* Br₂ITl₃ (No. 71): DFT-PBEsol volume 37.1 Å³ per atom